SrCoMnN2 (C2, monoclinic) by r2SCAN meta-GGA => heat of formation -0.55 eV per atom
BaY3InSi2 (Pmc21, orthorhombic) by DFT (PBEsol) => heat of formation -0.68 eV per atom
MoO2Br2 (molybdenum dibromide dioxide) (Cc, monoclinic), no spin by r²SCAN+D4 => heat of formation -1.43 eV per atom; vs measured: MoO2Br2 (phase not stated): formation enthalpy = -150.4 kcal/mol, or -1.304 eV/atom (298 K)
K3NbTe4 (I-43m) by r²SCAN+rVV10 => heat of formation -0.94 eV per atom
YCu4Sn (F-43m, cubic) by r2SCAN meta-GGA => heat of formation -0.20 eV per atom
Ca2NiAg (C2/m, monoclinic) by r2SCAN meta-GGA => heat of formation -0.21 eV per atom
Cu2VO5 (P-1) by HSE06 hybrid DFT => heat of formation -1.34 eV per atom
Co3SnSi (Amm2) by r2SCAN meta-GGA => heat of formation -0.03 eV per atom
BiMg2Se3F (P-1, triclinic) by r²SCAN+rVV10 => heat of formation -1.56 eV per atom
Cs5KAsI3 (Amm2) by r2SCAN meta-GGA => heat of formation -1.19 eV per atom
SrW5Si3 (Pmma, orthorhombic) by r2SCAN meta-GGA => heat of formation -0.14 eV per atom
LaGa3O6 (P21/c, monoclinic), no spin by r²SCAN+U => heat of formation -2.55 eV per atom
GaAlO3 (R-3) by r2SCAN meta-GGA => heat of formation -2.68 eV per atom
ThZrNbSb (P21/m, monoclinic) by r2SCAN meta-GGA => heat of formation -0.47 eV per atom
Cu4AlTe5 (I-4, tetragonal) by BEEF-vdW => heat of formation -0.15 eV per atom
TiBN2 (P21, monoclinic) by r2SCAN meta-GGA => heat of formation -1.59 eV per atom
SrSnNbN3 (I4mm, tetragonal) by r2SCAN meta-GGA => heat of formation -0.75 eV per atom
Hf3Nb2Fe5Sb5 (Imm2, orthorhombic) by r2SCAN meta-GGA => heat of formation -0.29 eV per atom
Ti3CTe (C2/m, monoclinic) by r²SCAN+rVV10 => heat of formation -0.67 eV per atom
CrTe (Fm-3m) by r2SCAN meta-GGA => heat of formation -0.36 eV per atom
BiCu2O3 (I4/mmm, tetragonal) by r²SCAN+rVV10 => heat of formation -0.88 eV per atom
LiBePO2F4 (Fdd2, orthorhombic) by r²SCAN0 => heat of formation -2.97 eV per atom
Na6Mn2AlO3F7 (P3m1, trigonal) by r²SCAN+U => heat of formation -2.84 eV per atom
Cu5MoO4 (P-1, triclinic) by r2SCAN meta-GGA => heat of formation -0.88 eV per atom